| compound | system | method | ⁷⁵As nuclear quadrupole coupling constant [MHz] | integrated spin magnetization in the atom's Voronoi volume [electrons] |
|---|---|---|---|---|
| gallium arsenide (GaAs) | Ti<sub>i</sub>, charge +1, spin 3/2, about Td symmetry, nucleus: As with 4 Ga at 2.45 to 2.46 Å, 6.34 Å from the atom with the most spin, mean of 24 alike | r2SCAN on HSE06 geometries | -3.25 | 0.003 |